| Compound | Symmetry | Theory | Remark | Result |
|---|---|---|---|---|
| WAl5 | P6322 | rev-vdW-DF2 | not checked against measurements | harmonic formation free energy at 200 °C -0.128 eV/atom; harmonic formation free energy at 300 °C -0.123 eV/atom; harmonic formation free energy at 400 °C -0.118 eV/atom |
| W5Si3 | I4/mcm | r2SCAN+rVV10//rev-vdW-DF2 | not checked against measurements | harmonic formation free energy at 200 °C -0.176 eV/atom; harmonic formation free energy at 300 °C -0.178 eV/atom; harmonic formation free energy at 400 °C -0.181 eV/atom |
| CoI2 | C2/m | optB88-vdW//rev-vdW-DF2 | not checked against measurements; open d shells are described poorly without a U | Gibbs free energy of formation at 200 °C from solid Co and I2 gas at 1 bar (harmonic approximation) -0.089 eV/atom; Gibbs free energy of formation at 300 °C from solid Co and I2 gas at 1 bar (harmonic approximation) -0.038 eV/atom; Gibbs free energy of formation at 400 °C from solid Co and I2 gas at 1 bar (harmonic approximation) 0.011 eV/atom |
| β-WP₂ | - | rev-vdW-DF2 | not checked against measurements | ΔG_f at T = 200 °C (harmonic, reference states: solid W, black P) -0.386 eV/atom; ΔG_f at T = 300 °C (harmonic, reference states: solid W, black P) -0.380 eV/atom; ΔG_f at T = 400 °C (harmonic, reference states: solid W, black P) -0.375 eV/atom |
| monoclinic Ir₃Si₅ | P2₁/c, no. 14 | RPBE//rev-vdW-DF2 | not checked against measurements | harmonic formation free energy at 200 °C -0.595 eV/atom; harmonic formation free energy at 300 °C -0.594 eV/atom; harmonic formation free energy at 400 °C -0.592 eV/atom |
| ZrZn22 | Fd-3m | rev-vdW-DF2 | not checked against measurements | harmonic formation free energy at 200 °C -0.062 eV/atom; harmonic formation free energy at 300 °C -0.062 eV/atom; harmonic formation free energy at 400 °C -0.061 eV/atom |
| o-Zr₃N₄ | - | rev-vdW-DF2 | not checked against measurements | Gibbs free energy of formation at 200 °C from solid Zr and N₂ gas at 1 bar (harmonic approximation) -1.460 eV/atom; Gibbs free energy of formation at 300 °C from solid Zr and N₂ gas at 1 bar (harmonic approximation) -1.406 eV/atom; Gibbs free energy of formation at 400 °C from solid Zr and N₂ gas at 1 bar (harmonic approximation) -1.353 eV/atom |
| monoclinic PtF₅ | P2₁/c, no. 14 | r2SCAN+rVV10//rev-vdW-DF2 | not checked against measurements; open d shells are described poorly without a U | Gibbs free energy of formation at 200 °C from solid Pt and F₂ gas at 1 bar (harmonic approximation) -0.998 eV/atom; Gibbs free energy of formation at 300 °C from solid Pt and F₂ gas at 1 bar (harmonic approximation) -0.933 eV/atom; Gibbs free energy of formation at 400 °C from solid Pt and F₂ gas at 1 bar (harmonic approximation) -0.869 eV/atom |